Computed values

the transition state of the gas-phase reaction Si(CH3)3(N(CH3)2) + B(OH)(OSiH3)2 → Si(CH3)3(OB(OSiH3)2) + HN(CH3)2, singlet path; second reactant: a molecular model of boron's hydroxyl; surface modeled: silica
functional: ωB97X-D3(BJ)
imaginary-mode wavenumber (magnitude): 85 cm⁻¹
sum of Hirshfeld charges on the atoms of the first reactant: 0.40 e

dissociative electron capture by gaseous SiFClBrI to give SiClBrI + F⁻
functional: PBE0-D3(BJ)//ωB97X-D3(BJ)
remark: not checked against measurements
reaction threshold energy from thermochemistry at 0 K: 2.88 eV

diamond cubic Si [Fd-3m], N on Si's site, net spin 1 μB at charge 0 and 0 μB at charge -1
functional: HISS
remark: from an extrapolated curve; such barriers missed their lab check, and real ones can be far lower
classical h⁺ capture barrier (CCD curve crossing, q_initial = -1): 0.62 eV

the gas-phase ion-pair formation e⁻ + iPr-fmd → CH3CHNCHNCH(CH3)2⁺ + CH3⁻ + e⁻, parent molecule: the neutral radical of the N,N'-diisopropylformamidinato ligand
functional: CCSD(T)//ωB97X-D3(BJ)
remark: not checked against measurements
reaction threshold energy from thermochemistry at 0 K: 9.58 eV

N_O defect in a-In-Ga-Zn-O with a cation ratio of In:Ga:Zn = 1:1:2, oxygen site, original nearest neighbors: Ga 1.88 Å, Zn 2.02 Å, Zn 2.07 Å, Zn 2.08 Å
functional: r2SCAN
remark: a learned potential made the glass; not checked against measurements, and a related check on crystals missed; a single hole may be bound too weakly; one site in one model; may include the glass's own relaxation; includes a lasting rearrangement of the glass; the holes would rather be in the valence band
effective U parameter (correlation energy): 0.41 eV

reaction Al(acac)(CH3)2* → Al(CH3)2* + acac* on Al-terminated θ-CuAl2(001), acac: acetylacetonate
functional: r2SCAN+rVV10//rev-vdW-DF2
remark: this method puts whole depositions too far uphill; the surface itself rearranges
ΔE_rxn (species adsorbed separately): 0.44 eV

freestanding anatase-phase (I41/amd) TiO₂ nanosheet with (100) faces and 8 cation layers, bare slab, in-plane cell relaxed, areas from the unrelaxed cell
functional: r2SCAN+rVV10
remark: not checked against measurements
layer-averaged cation Bader charge (cation layer 1 from the surface, mean of top and bottom): 2.28 e
layer-averaged cation Bader charge (cation layer 2 from the surface, mean of top and bottom): 2.33 e
layer-averaged cation Bader charge (cation layer 3 from the surface, mean of top and bottom): 2.36 e
layer-averaged cation Bader charge (cation layer 4 from the surface, mean of top and bottom): 2.36 e

molybdenum cluster (n = 6) on a bare AlN(101̄0) substrate, not reacted with the substrate
functional: HSE06+D3(BJ)//r2SCAN+rVV10
remark: the same calculation in r2SCAN+rVV10 missed its lab check; a larger cell may hold a lower, longer shape; the program warned about an electronic state; the flat form isn't level
energy of the heaped or upright form less the flat-lying form: 1.01 eV

cyclo[CH₂CH₂CH₂CH₂CH](a) → cyclo[CH₂CH₂CH₂CHCH](a) + H(a) step on a NiSi₂(111) slab with Si termination
functional: RPBE//rev-vdW-DF2
remark: not checked against measurements
ΔE_rxn (species adsorbed separately): 0.49 eV

the gas-phase ion-pair formation e⁻ + IrF(CO)3 → Ir(CO)3⁺ + F⁻ + e⁻
functional: ωB97M-V//ωB97X-D3(BJ)
remark: not checked against measurements
reaction threshold energy from thermochemistry at 0 K: 8.92 eV

Mo(110) surface with a 1/2 ML (2×1) oxygen overlayer in threefold sites, surface Mo atom (bonded to 2 O and 10 Mo, and to I of the adsorbate; 1.2 Å below the adsorbate-free surface's top heavy atom; one of 2 alike) beside intact adsorbed HfI4, θ = 0.89 nm⁻²
functional: r2SCAN ΔSCF on r2SCAN+rVV10 geometries
remark: its lab check passed, but had no case like this
E_B(Mo 3d5/2) (E_F = 0, calibrated to one experimental line): 228.18 eV
binding energy offset of the molybdenum 3d5/2 photoemission peak from the substrate's own peak: 0.28 eV
Mo 3d5/2 XPS shift due to initial-state effects, measured from the substrate's own peak: 0.34 eV
final-state component of the Mo 3d5/2 CLS (referenced to the substrate line): -0.06 eV

Si-terminated C54 TiSi₂(111) slab with Ta substituted at one Si site 3.1 Å below the surface, c > b > a cell setting
functional: rev-vdW-DF2
remark: this method missed its lab check on pure metals; the clean surface is partly reconstructed
reaction energy ΔE for host + Ta(s) → Ta-substituted host + Si(s): 0.99 eV
impurity segregation energy, E(this site) − E(same site type 4.4 Å deep): -0.54 eV

a-InGaZnO (In:Ga:Zn = 1:3:6), Ga atom (bonded to 4 O; 2.62 Å from the defect) at interstitial H (charge +1; as a hydroxyl; nearest metals Ga at 2.4 Å, Zn at 2.4 Å, Ga at 2.6 Å, In at 2.9 Å and Ga at 3.1 Å)
functional: LAK on r2SCAN geometries
remark: such values missed their lab check; a learned potential made the glass
⁷¹Ga quadrupole coupling constant (C_Q): -16.2 MHz

non-crystalline Al₂O₃ carrying 7.2 fluorine atoms per nm² of surface, F atom (bonded to Al of the surface; one of 2 alike) of reacted NF3 (split into NO (with O from the slab, with no bond to the surface) and 3 × F (on Al)), θ = 0.90 nm⁻²
functional: r2SCAN ΔSCF on r2SCAN+rVV10 geometries
remark: not checked against measurements; one small patch, and a learned potential made the glass; the surface is metastable, as it has a lower form; other products may be lower
initial-state component of the F 1s binding energy shift with respect to F bound to N in gaseous NF₃: -1.67 eV

α-cristobalite SiO₂(101) surface with 4.9 single silanol groups per nm², surface O atom (bonded to H and Si, and to Hf of the adsorbate; level with the adsorbate-free surface's top heavy atom) beside the adsorbed product of the step O-Hf(NEtMe)3* + iPrOH → O-Hf(NEtMe)2(OiPr)* + HNEtMe (earlier: Hf(NEtMe)4 binds at O-H and loses NEtMe as HNEtMe), θ = 0.61 nm⁻²
functional: HSE06 ΔSCF on r2SCAN+rVV10 geometries
remark: its lab check passed, but had no case like this; the product may have lower forms
O 1s XPS binding energy referred to the vacuum level of the surface before adsorption and calibrated to a single measured peak: 538.80 eV
binding energy offset of the oxygen 1s photoemission peak from the substrate's own peak: 0.85 eV

ReAl₁₂ intermetallic [Im3̄], r²SCAN geometry
functional: PBEsol + Boltzmann transport with a constant mean free path
remark: not checked against measurements
transverse Lorentz-force magnetoresistance Δρ/ρ (mean over three axes, B × MFP = 100 T nm): 2.8 %
transverse Lorentz-force magnetoresistance Δρ/ρ (mean over three axes, B × MFP = 1000 T nm): 43 %
longitudinal orbital MR (three-axis average, field × mean free path = 100 T nm): 1.6 %
longitudinal orbital MR (three-axis average, field × mean free path = 1000 T nm): 29 %

HCHO(a) → HCO(a) + H(a) on the Cu(111) facet
functional: harmonic transition-state theory on RPBE//rev-vdW-DF2
remark: the reactant is unbound in this method, so this means little
log10(k_1/s⁻¹), forward step, T = 200 °C: 7.1
log10(k_1/s⁻¹), forward step, T = 300 °C: 8.2
log10(k_1/s⁻¹), forward step, T = 400 °C: 9.0

Σ75 (7-51)[11-2] symmetric tilt grain boundary in fcc Rh
functional: RPBE
remark: the same calculation in r2SCAN missed its lab check
interfacial energy of the grain boundary: 1.237 J m-2

the midpoint of the slip by 1/6[11-2] on (111) in a random fcc Ag0.917Cu0.083 alloy, without segregation
functional: RPBE on r2SCAN geometries
remark: not checked against measurements
GSFE: 79.7 mJ/m²

substitutional Al on the Co sublattice at the Σ5 (310)/[001] STGB in fluorite CoSi₂, lowest-energy site, one solute atom per 0.89 nm²
functional: r2SCAN
shortest Al-Co distance from the solute: 2.44 Å
shortest Al-Si distance from the solute: 2.45 Å
Bader charge of the Al solute: 2.06 e
Voronoi volume of the Al solute: 14.2 Å^3

a-InGaZnO (In:Ga:Zn = 2:3:1), Ga atom (neighbours O at 1.78, 1.82 and 1.91 Å; nearest metal In at 3.09 Å; 1.77 Å from the defect) at an O vacancy (charge +1; the missing O was bonded to 2 In and 1 Ga; nearest metals In at 1.7 Å, Ga at 1.8 Å, In at 2.5 Å, Ga at 2.9 Å and Zn at 3.0 Å)
functional: r2SCAN
remark: not checked against measurements; a learned potential made the glass; this method's Ga and In couplings were 30 to 70% too small in two measured radicals; the isotropic part lacks core polarization; this form is never the stable one in HSE06
Fermi contact term of the ⁶⁹Ga nucleus: 694 MHz
smallest-magnitude ⁶⁹Ga A-tensor principal value: 642 MHz
intermediate-magnitude ⁶⁹Ga A-tensor principal component: 647 MHz
largest-magnitude principal value of the ⁶⁹Ga hyperfine tensor: 793 MHz

adsorbed Ta(HCl)NCl₄ on ε-TaN(101̄1) (N termination)
functional: RPBE//rev-vdW-DF2
remark: the same calculation in rev-vdW-DF2 missed its lab check; some starts fell apart, so it may be short-lived
formation energy relative to Ta(s), HCl(g), NH₃(g) and H₂(g): -5.34 eV

tetragonal SrTiO3 [I4/mcm], Cu on Ti's site, charge -1, spin 1, about C1 symmetry, nucleus: Cu with 6 O at 1.97 to 2.00 Å, part of the defect and with the most spin
functional: HSE06
remark: transition-metal guests' couplings missed their lab check; much of the isotropic part may be the PAW potential's error; some of the distortion may be the host's own; the orbital term is left out, and may be large
⁶³Cu principal hyperfine coupling constant (smallest in magnitude): -280 MHz
principal value of A(⁶³Cu) with the second-largest magnitude: -280 MHz
⁶³Cu principal hyperfine coupling constant (largest in magnitude): -283 MHz
A_iso^core(⁶³Cu): -168 MHz

hydrogen-passivated Si₀.₅Ge₀.₅(100)-2×1 surface (one H on each dimer atom), C atom (in C2H5O2; bonded to 3 H and C) of reacted acetic acid (turned into C2H5O2 (with H from the slab, on Si)), θ = 0.82 nm⁻²
functional: PBEsol ΔSCF on r2SCAN+rVV10 geometries
remark: one random arrangement of the alloy; other products may be lower
C 1s XPS binding energy referred to the vacuum level of the surface before adsorption and calibrated to a single measured peak: 289.92 eV